crystal; case; method; remark; result
amorphous indium gallium zinc oxide with an atomic ratio of In:Ga:Zn = 5:1:3; "Zn atom (bonded to 4 O; 3.11 Å from the defect) at interstitial H (charge -1; as H on metal; nearest metals Zn at 1.7 Å, In at 2.0 Å, In at 3.0 Å, Zn at 3.1 Å and In at 3.5 Å)"; r²SCAN; "not checked against measurements; a learned potential made the glass; usually not the lowest form at this charge; without the cell's charged background, about 0.2 eV higher per unit of positive charge; with the core hole its sign may differ"; "initial-state Zn 1s binding-energy shift (relative to its element's mean in the defect-free film) -0.08 eV; initial-state Zn 1s binding-energy shift (relative to the same atom without the defect) 0.01 eV"
underdense amorphous InGaZnO4 of density 5.24 g/cm³; "Zn atom (bonded to 4 O; 3.31 Å from the defect) at interstitial H (charge -1; as a hydroxyl; nearest metals Zn at 2.3 Å, Zn at 2.6 Å, In at 2.9 Å, In at 3.0 Å and In at 3.3 Å)"; r²SCAN; "not checked against measurements; a learned potential made the glass; metals trap two of the electrons, and in HSE06 such forms are almost never as stable as charge +1; without the cell's charged background, about 0.2 eV higher per unit of positive charge; with the core hole its sign may differ"; "initial-state Zn 1s binding-energy shift (relative to its element's mean in the defect-free film) 0.02 eV; initial-state Zn 1s binding-energy shift (relative to the same atom without the defect) 0.06 eV"
amorphous In-Ga-Zn oxide (In:Ga:Zn = 5:1:6); "Zn atom (bonded to 5 O; to 4 O without the defect; 3.92 Å from the defect) at interstitial H (charge -1; as a hydroxyl; nearest metals Zn at 2.4 Å, Zn at 2.5 Å, In at 2.6 Å, In at 2.6 Å and In at 3.1 Å)"; r²SCAN; "not checked against measurements; a learned potential made the glass; it may ionize in a larger cell; metals trap two of the electrons, and in HSE06 such forms are almost never as stable as charge +1; includes a lasting rearrangement of the glass; without the cell's charged background, about 0.2 eV higher per unit of positive charge; with the core hole its sign may differ"; "initial-state Zn 1s binding-energy shift (relative to its element's mean in the defect-free film) -0.39 eV; initial-state Zn 1s binding-energy shift (relative to the same atom without the defect) -0.18 eV"
amorphous indium gallium zinc oxide with an atomic ratio of In:Ga:Zn = 1:3:6; "Zn atom (bonded to 5 O; to 4 O without the defect; 3.84 Å from the defect) at interstitial H (charge -1; as a hydroxyl; nearest metals Zn at 2.4 Å, Zn at 2.5 Å, Zn at 2.6 Å, Ga at 2.6 Å and Zn at 3.0 Å)"; r²SCAN; "not checked against measurements; a learned potential made the glass; metals trap two of the electrons, and in HSE06 such forms are almost never as stable as charge +1; includes a lasting rearrangement of the glass; without the cell's charged background, about 0.2 eV higher per unit of positive charge; with the core hole its sign may differ"; "initial-state Zn 1s binding-energy shift (relative to its element's mean in the defect-free film) -0.12 eV; initial-state Zn 1s binding-energy shift (relative to the same atom without the defect) -0.35 eV"
amorphous indium gallium zinc oxide with an atomic ratio of In:Ga:Zn = 1:1:2; "Zn atom (bonded to 4 O; 2.51 Å from the defect) at interstitial H (charge +1; as a hydroxyl; nearest metals Zn at 2.2 Å, Zn at 2.5 Å, In at 2.6 Å, In at 2.8 Å and In at 2.8 Å)"; r²SCAN; "not checked against measurements; a learned potential made the glass; without the cell's charged background, about 0.2 eV higher per unit of positive charge; with the core hole its sign may differ"; "initial-state Zn 1s binding-energy shift (relative to its element's mean in the defect-free film) 0.03 eV; initial-state Zn 1s binding-energy shift (relative to the same atom without the defect) 0.33 eV"
amorphous indium gallium zinc oxide with an atomic ratio of In:Ga:Zn = 1:3:2; "Zn atom (bonded to 4 O; to 5 O without the defect; 2.53 Å from the defect) at an O vacancy (charge 0; the missing O was bonded to 2 In, 1 Ga and 1 Zn; nearest metals In at 1.8 Å, In at 1.9 Å, Ga at 2.2 Å, Zn at 2.5 Å and Ga at 3.6 Å)"; r²SCAN; "not checked against measurements; a learned potential made the glass; with the core hole its sign may differ"; "initial-state Zn 1s binding-energy shift (relative to its element's mean in the defect-free film) 0.25 eV; initial-state Zn 1s binding-energy shift (relative to the same atom without the defect) 0.31 eV"
amorphous In-Ga-Zn oxide (In:Ga:Zn = 1:1:4); "Zn atom (neighbours O at 1.95, 1.97, 1.98 and 1.99 Å; nearest metal Zn at 2.85 Å), defect-free, quenched sample 1"; r²SCAN; "not checked against measurements; a learned potential made the glass"; initial-state Zn 1s binding-energy shift (relative to its element's mean in the defect-free film) -0.15 eV
non-crystalline In-Zn oxide of metal composition In:Zn = 1:3; "Zn atom (bonded to 4 O; 3.54 Å from the defect) at interstitial H (charge +1; as a hydroxyl; nearest metals Zn at 2.3 Å, Zn at 2.4 Å, Zn at 2.5 Å, Zn at 2.6 Å and Zn at 2.7 Å)"; r²SCAN; "not checked against measurements; a learned potential made the glass; without the cell's charged background, about 0.2 eV higher per unit of positive charge; with the core hole its sign may differ"; "initial-state Zn 1s binding-energy shift (relative to its element's mean in the defect-free film) 0.19 eV; initial-state Zn 1s binding-energy shift (relative to the same atom without the defect) 0.01 eV"
amorphous In-Ga-Zn oxide (In:Ga:Zn = 4:2:3); "Zn atom (bonded to 4 O; to 5 O without the defect; 3.41 Å from the defect) at an O vacancy (charge +2; the missing O was bonded to 2 In and 1 Zn; nearest metals Zn at 2.0 Å, In at 2.4 Å, In at 2.6 Å, In at 3.1 Å and Zn at 3.1 Å)"; r²SCAN; "not checked against measurements; a learned potential made the glass; without the cell's charged background, about 0.2 eV higher per unit of positive charge; with the core hole its sign may differ"; "initial-state Zn 1s binding-energy shift (relative to its element's mean in the defect-free film) 0.50 eV; initial-state Zn 1s binding-energy shift (relative to the same atom without the defect) 0.11 eV"
non-crystalline Ga-Zn oxide of metal composition Ga:Zn = 1:5; "Zn atom (bonded to 5 O; to 4 O without the defect; 3.98 Å from the defect) at an O vacancy holding one H (charge +1; as H on metal; the missing O was bonded to 2 Ga and 1 Zn; nearest metals Ga at 1.7 Å, Zn at 1.8 Å, Ga at 3.0 Å, Zn at 3.5 Å and Zn at 3.5 Å)"; r²SCAN; "not checked against measurements; a learned potential made the glass; includes a lasting rearrangement of the glass; without the cell's charged background, about 0.2 eV higher per unit of positive charge; with the core hole its sign may differ"; "initial-state Zn 1s binding-energy shift (relative to its element's mean in the defect-free film) -0.21 eV; initial-state Zn 1s binding-energy shift (relative to the same atom without the defect) -0.27 eV"
amorphous indium gallium zinc oxide with an atomic ratio of In:Ga:Zn = 1:2:1; "Zn atom (bonded to 4 O; 3.44 Å from the defect) at an O vacancy (charge +2; the missing O was bonded to 1 In, 1 Ga and 1 Zn; nearest metals Zn at 2.1 Å, Ga at 2.7 Å, In at 2.9 Å, Zn at 3.4 Å and Ga at 3.5 Å)"; r²SCAN; "not checked against measurements; a learned potential made the glass; includes a lasting rearrangement of the glass; without the cell's charged background, about 0.2 eV higher per unit of positive charge; with the core hole its sign may differ"; "initial-state Zn 1s binding-energy shift (relative to its element's mean in the defect-free film) 0.09 eV; initial-state Zn 1s binding-energy shift (relative to the same atom without the defect) 0.09 eV"
non-crystalline In-Zn oxide of metal composition In:Zn = 1:1; "Zn atom (bonded to 4 O; 2.89 Å from the defect) at interstitial H (charge -1; as H on metal; nearest metals Zn at 1.7 Å, Zn at 1.8 Å, In at 2.8 Å, Zn at 2.9 Å and Zn at 3.1 Å)"; r²SCAN; "not checked against measurements; a learned potential made the glass; usually not the lowest form at this charge; without the cell's charged background, about 0.2 eV higher per unit of positive charge; with the core hole its sign may differ"; "initial-state Zn 1s binding-energy shift (relative to its element's mean in the defect-free film) -0.17 eV; initial-state Zn 1s binding-energy shift (relative to the same atom without the defect) 0.00 eV"
amorphous indium gallium zinc oxide with an atomic ratio of In:Ga:Zn = 3:1:1; "Zn atom (bonded to 4 O; 2.66 Å from the defect) at an O vacancy (charge +2; the missing O was bonded to 1 In and 2 Ga; nearest metals Ga at 2.0 Å, In at 2.1 Å, Ga at 2.3 Å, Zn at 2.7 Å and In at 3.4 Å)"; r²SCAN; "not checked against measurements; a learned potential made the glass; without the cell's charged background, about 0.2 eV higher per unit of positive charge; with the core hole its sign may differ"; "initial-state Zn 1s binding-energy shift (relative to its element's mean in the defect-free film) -0.09 eV; initial-state Zn 1s binding-energy shift (relative to the same atom without the defect) 0.06 eV"
amorphous indium gallium zinc oxide with an atomic ratio of In:Ga:Zn = 2:2:1; "Zn atom (bonded to 5 O; 3.73 Å from the defect) at interstitial H (charge -1; as H on metal; nearest metals Ga at 1.7 Å, Zn at 1.7 Å, In at 3.0 Å, Ga at 3.0 Å and In at 3.2 Å)"; r²SCAN; "not checked against measurements; a learned potential made the glass; usually not the lowest form at this charge; includes a lasting rearrangement of the glass; without the cell's charged background, about 0.2 eV higher per unit of positive charge; with the core hole its sign may differ"; "initial-state Zn 1s binding-energy shift (relative to its element's mean in the defect-free film) -0.26 eV; initial-state Zn 1s binding-energy shift (relative to the same atom without the defect) 0.02 eV"
amorphous indium gallium zinc oxide with an atomic ratio of In:Ga:Zn = 2:1:1; "Zn atom (bonded to 4 O; 3.05 Å from the defect) (the higher in shift of 2 such) at an O vacancy holding two H (charge 0; as two H on metals; the missing O was bonded to 2 Ga and 1 Zn; nearest metals Ga at 1.9 Å, Zn at 1.9 Å, Ga at 2.2 Å, Ga at 2.8 Å and In at 3.6 Å)"; r²SCAN; "not checked against measurements; a learned potential made the glass; includes a lasting rearrangement of the glass; with the core hole its sign may differ"; "initial-state Zn 1s binding-energy shift (relative to its element's mean in the defect-free film) 0.21 eV; initial-state Zn 1s binding-energy shift (relative to the same atom without the defect) 0.13 eV"
amorphous indium gallium zinc oxide with an atomic ratio of In:Ga:Zn = 3:2:1; "Zn atom (bonded to 4 O; 3.84 Å from the defect) at an O vacancy holding one H (charge +1; as H on metal; the missing O was bonded to 2 In and 2 Ga; nearest metals Ga at 2.1 Å, In at 2.2 Å, In at 2.2 Å, Ga at 2.4 Å and In at 3.5 Å)"; r²SCAN; "not checked against measurements; a learned potential made the glass; without the cell's charged background, about 0.2 eV higher per unit of positive charge; with the core hole its sign may differ"; "initial-state Zn 1s binding-energy shift (relative to its element's mean in the defect-free film) 0.33 eV; initial-state Zn 1s binding-energy shift (relative to the same atom without the defect) 0.08 eV"